Computed values

DD-RSH-CAM gives Te-site O (OTe) in rhombohedral Bi<sub>2</sub>Te<sub>3</sub> (6c site, 3 Bi and 2 Te neighbors at an average distance of 3.36 Å) a distance from the O atom to its nearest neighbour, Bi (charge 0) of 2.29 Å and a displacement of the O atom from the lattice site (charge 0) of 1.22 Å.